DFT results

monoclinic SiSH2 in Cm by rev-vdW-DF2 => softest optical mode frequency at q = 0 (negative if unstable) 73.54 cm⁻¹
SnGeSi4 in I-4m2 by PET-OMat-S (machine-learned potential) => softest optical mode frequency at q = 0 (negative if unstable) 81.38 cm⁻¹
double perovskite Ba2ScNbO6, P = 8 GPa by r²SCAN => softest optical mode frequency at q = 0 (negative if unstable) 98.10 cm⁻¹, lattice thermal conductivity at 300 K, averaged over x, y and z 9.133 W m⁻¹ K⁻¹, mean κ_lat of the monoisotopic crystal at T = 300 K 9.166 W m⁻¹ K⁻¹
monoclinic Ca6Te2S3Se in C2 by PET-OMat-S (machine-learned potential) => softest optical mode frequency at q = 0 (negative if unstable) 84.71 cm⁻¹
rhombohedral ordered Mg0.5Cd0.5S in R-3m by r²SCAN => softest optical mode frequency at q = 0 (negative if unstable) 62.03 cm⁻¹
orthorhombic Rb2PdF2Br2 in Pmm2 by r²SCAN => softest optical mode frequency at q = 0 (negative if unstable) 50.61 cm⁻¹, ⟨ε∞⟩ 2.723, zero-frequency electronic refractive index (directional average) 1.650
Ca2CuO2Cl in R-3m by PET-OMAD-S+D3(BJ) (machine-learned potential) => softest optical mode frequency at q = 0 (negative if unstable) 93.25 cm⁻¹, lattice thermal conductivity at 300 K, averaged over x, y and z 6.462 W m⁻¹ K⁻¹, κL perpendicular to c at 300 K 6.866 W m⁻¹ K⁻¹, lattice thermal conductivity parallel to c (300 K) 5.654 W m⁻¹ K⁻¹, mean κ_lat of the monoisotopic crystal at T = 300 K 6.603 W m⁻¹ K⁻¹
orthorhombic ordered Ga1.5Al0.5NAs in Cmm2 by PET-OMAD-S (machine-learned potential) => softest optical mode frequency at q = 0 (negative if unstable) 101.0 cm⁻¹